At the PBEsol level, CrNbF6 (P4/mmm, #123) shows a net magnetic moment of 0.22 μB per atom.
According to r2SCAN, a (100)-oriented AuAsTe surface (C2/m, #12) (5.9-Å-thick slab) has a surface energy of 0.24 J/m².
According to PBEsol, MgScNiCu (F-43m) (remark: without LO-TO splitting) has a highest zone-center phonon frequency of 292 cm⁻¹.
According to LDA, BaCaZn (P4/mmm, #123) has a volume of 31.5 Å³ per atom.
According to LDA, SrCaPd2P2 (Pmm2, #25) (remark: doubtful: it includes the strain energy of another functional's geometry) has an energy of mixing from CaPdP and SrPdP in the Pmc21 structure of 12.23 meV/atom.
At the HSE06 level, a neutral Cu-on-Al antisite (next to 6 Al, 3 Co and 3 Cu) in CoCuAl4 (P3m1) (24-atom cell, from the pure elements) (remark: doubtful: it includes the strain energy of another functional's geometry) shows a formation energy of 0.16 eV.
At the HSE06 level, a (100)-oriented Ti7Rh surface (Immm, #71) (7.7-Å-thick slab) shows a density of states within about 0.2 eV of the Fermi level of 0.702 states/eV per atom.
At the MACE-MPA-0 (machine-learned potential) level, Cu3Sc2InO6 (C2/m) shows a bulk modulus of 126 GPa.
According to HSE03+SOC, a (001)-oriented CsAuTe surface (Pmma, #51) (14.5-Å-thick slab) has an ionization potential of 3.66 eV.
According to vdW-DF-cx, As substituting for N in AgBC4N4 (P-43m) (1 in 16) (remark: doubtful: it includes the strain energy of another functional's geometry) has a substitution energy of 2.42 eV.
According to HSE06, I substituting for Te (site 3 of 3) in Sc5GeTe5 (P-1) (1 in 15) has a density of states within about 0.4 eV of the Fermi level of 0.288 states/eV per atom.
At the HSEsol level, the (0001) surface of MnPt3 (P63/mmc) (6.8 Å film) shows a theoretical band gap of 0.00 eV.
At the sX-LDA level, BaAg2HfSe4 (I222, #23) shows a theoretical band gap of 1.47 eV.
At the r2SCAN level, a neutral zirconium-on-palladium antisite defect (Zr_Pd) in Zr2Nb2Pd (I4/mmm, #139) (25-site supercell) shows a density of states within about 0.4 eV of the Fermi level of 1.025 states/eV per atom.
At the r2SCAN level, InGa3Al4SbAs7 (P1) shows a mean electron effective mass of 0.09 electron masses.
According to optB88-vdW, tin substituting for aluminum (Sn_Al) in NiAs-type AlP (P63/mmc, #194) (sublattice concentration 1/36) (remark: doubtful: it includes the strain energy of another functional's geometry) has a substitution energy of 1.63 eV.
At the r2SCAN level, the neutral iridium vacancy (V_Ir) in C15 ScIr2 (Fd-3m, #227) (24-site supercell) shows a mean outward shift of the defect site's first shell of neighbours of -0.028 Å and a largest shift of a host atom of 0.037 Å.
According to r2SCAN+D3(BJ), a (101)-oriented CuAlSe2 surface (P42/m, #84) (12.5-Å-thick slab) has a theoretical smallest direct gap of 2.315 eV. As measured, bulk CuAlSe2 (chalcopyrite, I-42d) has a band gap of 2.67 eV (298 K).
At the HISS level, a (110)-oriented film of Ca3SnSe4 (≈12-Å-thick layer, film plane {100} in the underlying cubic frame, outermost Ca exchanged for Zn) (remark: doubtful: the k-points may have missed a band edge, or a crossing of bands) shows a theoretical band gap of 0.71 eV.
According to r2SCAN+SOC, a (010)-oriented TaNbMoP3 surface (Amm2, #38) (6.5-Å-thick slab) (remark: doubtful: the cells may differ in a second way, such as a distortion that only some of them made, so their differences needn't come from the stated change) has a work function of 4.31 eV.
At the r2SCAN level, In3Ga5P8 (Amm2, #38) shows a lattice constant a of 3.966 Å, a lattice constant b of 15.87 Å and a lattice constant c of 11.29 Å.
According to PBEsol, the (110) surface of PuBi (Fm-3m) (8.9 Å film) (remark: not the ground state) has a density of states within about 0.2 eV of the Fermi level of 5.615 states/eV per atom, a spin polarisation near the Fermi level of 92.12 % and a largest spin moment on one atom of 5.153 μB.
At the PBEsol level, Mn4SnSb3 (P-6m2, #187) shows a lattice constant a of 3.998 Å and a lattice constant c of 10.83 Å.
According to PET-OMat-S+D3(BJ) (machine-learned potential), iron substituting for gallium (Fe_Ga) in β-GaSe (sublattice concentration 1/16) has a substitution energy of 1.77 eV.
At the PBEsol level, iron substituting for silicon (Fe_Si) (site 3 of 3) in delta-SrSiO3 (sublattice concentration 1/6) shows a net spin moment of the cell of 4 μB and a largest spin moment on one atom of 2.760 μB.
According to PBEsol, a (110)-oriented film of Fe4PtNi (approximately 8 Å thick, indexed in the ordered unit cell, with Ru on the outermost Fe sites) has a net magnetic moment of 0.94 μB per atom.
At the PBEsol level, magnesium substituting for indium (Mg_In) in Ti2InN (P63/mmc, #194) (sublattice concentration 1/8) shows a density of states within about 0.4 eV of the Fermi level of 0.516 states/eV per atom.
According to HSE06, a (11-20)-oriented BaSrPtSi surface (R3m, #160) (8.5-Å-thick slab) has a theoretical band gap of 0.00 eV.
According to HSE06, a neutral platinum-on-yttrium antisite defect (Pt_Y) in YPtAg2 (I4/mmm, #139) (36-site supercell) has a density of states within about 0.4 eV of the Fermi level of 0.318 states/eV per atom.
At the r2SCAN level, a (010)-oriented W2MoVO8 surface (Cmmm, #65) (6.8-Å-thick slab) (remark: doubtful) shows a density of states within about 0.2 eV of the Fermi level of 0.262 states/eV per atom, a spin polarisation near the Fermi level of -32.93 % and a largest spin moment on one atom of 1.718 μB.
At the HISS level, Hf6AlAs2 (P-62m) shows a volume of 19.4 Å³ per atom.
According to HSE06, a (110)-oriented Mg4ZnSn3 surface (P4/mmm, #123) (4.5-Å-thick slab) (remark: doubtful: it includes the strain energy of another functional's geometry) has a surface energy of 0.59 J/m².